- C10H16Cl2N4 (C2/c): r2SCAN+rVV10 elastic constant (C11) 19.0 GPa, elastic constant (C12) 11.1 GPa, elastic constant (C13) 11.1 GPa, elastic constant (C22) 17.9 GPa, elastic constant (C23) 9.3 GPa, elastic constant (C33) 45.5 GPa